DFT results

crystal, system, theory, remark, result
"unsaturated bond on a Ga atom bonded to three N atoms, close to the interface of SiO2 on the polar faces of Al0.25Ga0.75N", "0.6 Å deep in Al0.25Ga0.75N, measured from interface 1, its cation face (0001) adjoining SiO2", DFT-HSE06, one site in one model; this method failed its lab check on Si and SiC, "Et − Ev (+1/0), Al0.25Ga0.75N 3.08 eV; E_CBM(Al0.25Ga0.75N) − ε(+1/0) 0.64 eV; trap energy ET − EV for the +1/0 transition, with respect to the a-SiO2 valence band 4.06 eV; (+1/0) charge transition level below the CBM of amorphous SiO2 3.41 eV"
missing N atom near the interface of an Al2O3 film on Al0.25Ga0.75N(0001), "6.1 Å into Al0.25Ga0.75N from interface 2, N-face Al0.25Ga0.75N (000-1) / Al2O3, mixed 1 Al, 3 Ga coordination", DFT-HSE06, one site in one model; a metastable level; this method missed its lab check, "Et − Ev (+3/+2), Al0.25Ga0.75N 0.60 eV; E_CBM(Al0.25Ga0.75N) − ε(+3/+2) 3.11 eV; trap energy ET − EV for the +3/+2 transition, with respect to the a-Al2O3 valence band 1.65 eV; (+3/+2) charge transition level below the CBM of amorphous Al2O3 3.79 eV; Et − Ev (+2/+1), Al0.25Ga0.75N 0.54 eV; E_CBM(Al0.25Ga0.75N) − ε(+2/+1) 3.18 eV"
N vacancy close to the Si3N4/Al0.25Ga0.75N interface for the two polar orientations of Al0.25Ga0.75N, "a-Si3N4/Al0.25Ga0.75N(000-1) N-face, interface 2, 2.3 Å into the a-Si3N4, site bonded to 3 Si", TASK, one site in one model; one charge is only metastable; the glass itself may hold the carrier; the defect moves or rebonds away from this site; includes a wider rearrangement of the stack; a lower state of another sort isn't counted; not converged with the cell's size; the same calculation in HSE06 missed its lab check, "Et − Ev (+3/+2), Al0.25Ga0.75N 3.78 eV"